Computed values

1. Zn2SnS4 in Imma: HSE06 hybrid DFT calculated band gap 1.34 eV
2. orthorhombic ZrWC2 in Pnma: r2SCAN meta-GGA density 10.54 g/cm³, energy above competing phases 86 meV/atom, cohesive energy 7.73 eV/atom, states at Fermi level 0.21 per eV per atom
3. tetragonal ordered Zr0.2Ti0.8Be in P4/mmm: r2SCAN meta-GGA density 4.13 g/cm³, energy above competing phases 44 meV/atom, cohesive energy 4.49 eV/atom, states at Fermi level 0.21 per eV per atom
4. alpha-cuprous aluminum tetrachloride: r²SCAN+rVV10 magnetic moment 0.00 μB per atom
5. rhombohedral K3Na2Se4I in R-3m: derived from HSE06 under pressure (with r²SCAN+rVV10's cells and pressures) size of the slope of the HSE06 band gap with the logarithm of the volume 0.33 eV
6. (HCl)(AsCl4)(Cl2)Cl in P-1: r²SCAN+rVV10 volume 26.4 Å³ per atom
7. Hf2TaCo2Si3 in Cmcm: GGA-PBE magnetic moment 0.00 μB per atom
8. tetragonal CeAlSi in I41md: GGA-PBEsol log10 of the Kondo temperature in K -1.0, share of the time for which Ce's 4f shell is empty, in the Kondo model 1 %, mean strength of the 4f shell's mixing over the 3 eV below the Fermi level 68 meV
9. tetragonal Dy2InGe2 in P4/mbm: GGA-PBE formation energy -0.71 eV per atom
10. monoclinic (H3O)Cl·H2O in Pm: r²SCAN+rVV10 static dielectric constant 7.6
11. monoclinic OsN2F4 in C2/m: r2SCAN meta-GGA magnetic moment 0.00 μB per atom
12. orthorhombic Be3Sc2F12 in Pbcn: PBE0 magnetic moment 0.00 μB per atom